First-principles data

formula  symmetry  case  theory  work function [eV]  observed
hcp Ir  P63/mmc  (10-10) surface, 9.4 Å film  vdW-DF-C09  5.34  Ir (Fm-3m): work function = 5.27 eV (thermionic)
TaNb2P3  Cc  (010) slab, 21.1 Å film  PBEsol  4.09  -